NpSi3 (space group No. 123), biaxial ε∥ = +1.6%, (001) plane by PBEsol → volume 15.9 Å³ per atom
Sc2Co2Ge3 (space group No. 63) by PET-OMat-S (machine-learned potential) → volume 15.9 Å³ per atom
SnGe7C2 (space group I-4m2) by r²SCAN → volume 19.2 Å³ per atom
Nb5W4 (space group No. 139) by r²SCAN → volume 17.0 Å³ per atom